1. Cd3Zn2TeSe4 (Cm): WC Cd₃Zn₂Se₅–Cd₃Zn₂Te₅ mixing energy (Cm endmembers as reference) 7.476 meV/atom
2. Cd3Zn2Te4Se (Cm): r2SCAN+D3(BJ)-ATM Cd₃Zn₂Se₅–Cd₃Zn₂Te₅ mixing energy (Cm endmembers as reference) 13.32 meV/atom